Simulation summary

r2SCAN shifted to the HSE06 gap run on Ba₃PaPu₂O₉ (barium protactinium plutonium oxide) [C2/m] finished: direct absorption at 589 nm = 13 per μm
r2SCAN+rVV10 run on cubic Rb₂SnCl₆(110) with a cubic C(110) overlayer finished: work of separation = 0.17 J/m², interface dipole = 0.03 eV
r2SCAN run on 2H-SiC, V(C)×, C-rich finished: change of net moment = 0.0 μB
r2SCAN with HSE06 band edges run on InNbO4 [C2/m], Cl on O's site, site 4i at 0.13 0 0.99, in the growth that favours it most (remark: further charges may be stable) finished: formation energy with Fermi level at valence band top (charge +1) = -2.13 eV, formation energy with Fermi level at valence band top (charge 0) = 1.86 eV
r2SCAN with spin–orbit coupling run on Mn-Ir compound Mn₃Ir₅ [Cmmm] finished: magnetic anisotropy constant = 3.50 MJ/m³, magnetic anisotropy energy = 0.80 meV per magnetic atom, magnetic anisotropy field = 40 T, magnetic hardness parameter = 9.56, bound on the energy product = 10 kJ/m³
r2SCAN+U run on Bi₂ZnCoO₆ (bismuth zinc cobalt oxide) [R3] finished: rms displacement at 298 K (O, c) = 0.087 Å, rms displacement at 298 K (O, perpendicular to c) = 0.084 Å
r2SCAN+rVV10 run on CsCeHgTe₃ (cesium cerium mercury telluride) [Cmcm] finished: quadrupole coupling size (Hg) = 134 MHz, highest NQR line (Hg) = 68.6 MHz
r2SCAN+rVV10 run on SbAs2P [Pm] finished: rms displacement at 298 K (Sb, a) = 0.130 Å, rms displacement at 298 K (Sb, b) = 0.100 Å, rms displacement at 298 K (Sb, c) = 0.108 Å, rms displacement at 298 K (As, a) = 0.148 Å, rms displacement at 298 K (As, b) = 0.102 Å, rms displacement at 298 K (As, c) = 0.109 Å
r2SCAN+rVV10 run on CsAuPSeS₂ [C2/m], 197Au Mössbauer effect finished: quadrupole splitting (Au) = -5.68 mm/s, field gradient Vzz (Au) = -53.4 ×10²¹ V/m², field gradient's asymmetry (Au) = 0.12
r2SCAN with spin–orbit coupling run on Cu2TiTe3 [C2/m], electrons (remark: The undoped crystal's own electrons and holes change the coefficient by 10 μV/K or more up to 10²⁰ per cm³ at 300 K, up to 10²⁰ at 600 K and up to 10²¹ at 900 K, and the second set's often at heavier doping and lower temperature too. Those values, of which some even have their sign reversed, hang on the overlap, and on giving electrons and holes the same relaxation time. r2SCAN can close a real gap) finished: Seebeck coefficient at 300 K (doping 1e+19 per cm³) = -1 μV/K
r2SCAN run on Fe-Ni-Rh-In compound FeNiRh₄In₂ [P4/mmm] finished: states at the Fermi level per eV per atom of its element (Fe 3d) = 0.20, states at the Fermi level per eV per atom of its element (Ni 3d) = 0.43, states at the Fermi level per eV per atom of its element (Rh 4d) = 0.24, states at the Fermi level per eV per atom of its element (In 5s) = 0.019, states at the Fermi level per eV per atom of its element (In 5p) = 0.10
r2SCAN with spin–orbit coupling run on Cu₂P₇ (copper phosphide) [C2/m], holes (remark: The undoped crystal's own electrons and holes change the coefficient by 10 μV/K or more up to 10¹⁸ per cm³ at 900 K, and the second set's often at heavier doping and lower temperature too. Those values hang on the gap, and on giving electrons and holes the same relaxation time. r2SCAN usually makes a gap too narrow) finished: highest power factor over relaxation time (600 K) = 13 ×10¹⁰ W/(m K² s), highest power factor over relaxation time (900 K) = 25 ×10¹⁰ W/(m K² s)